[GGA-PBE] Sc3Ga3WO12 (R3, No. 146) (remark: doubtful): hole mass (harmonic mean over directions) = 2.704 m_e